Simulation summary

According to DFT (HSE06), CuCdO2 (P2/c) (start: HSE06) has an energy gap E_g of the HSE06 starting point for one-shot GW of 1.05 eV.

According to DFT (HSE06), Cu₃HgMnSbO₆ (P1) has an energy gap E_g of the HSE06 starting point for one-shot GW of 1.31 eV.

According to DFT (HSE06), the cobalt manganese oxide Co₂MnO₃ (Imm2) (start: HSE06) has an energy gap E_g of the HSE06 starting point for one-shot GW of 1.77 eV.

According to DFT (HSE06), Ni(SCN)₂ (C2/m) has an energy gap E_g of the HSE06 starting point for one-shot GW of 2.96 eV.

At the DFT (HSE06) level, thortveitite-type Co₂As₂O₇ shows an energy gap E_g of the HSE06 starting point for one-shot GW of 3.82 eV.

At the DFT (HSE06) level, NiN₂O₂F₄ (C2/m) (start: HSE06) shows an energy gap E_g of the HSE06 starting point for one-shot GW of 2.48 eV.

At the DFT (HSE06) level, the mercury nickel oxide HgNi₃O₄ (P6₃/mmc) shows an energy gap E_g of the HSE06 starting point for one-shot GW of 1.61 eV.

At the DFT (HSE06) level, the manganese tantalum molybdenum oxide Mn₂TaMoO₆ (R3) (start: HSE06) shows an energy gap E_g of the HSE06 starting point for one-shot GW of 3.05 eV.

At the DFT (HSE06) level, the magnesium zinc vanadium oxide MgZn₄VO₆ (C2/m) (start: HSE06) shows an energy gap E_g of the HSE06 starting point for one-shot GW of 1.04 eV.

At the DFT (HSE06) level, GeVO₃ (R-3) (start: HSE06) shows an energy gap E_g of the HSE06 starting point for one-shot GW of 2.55 eV.

At the DFT (HSE06) level, MgNi2O4 (I41/amd) shows an energy gap E_g of the HSE06 starting point for one-shot GW of 1.80 eV.

At the DFT (HSE06) level, the zinc gallium molybdenum oxide Zn₂GaMoO₅ (R3m) (start: HSE06) shows an energy gap E_g of the HSE06 starting point for one-shot GW of 1.27 eV.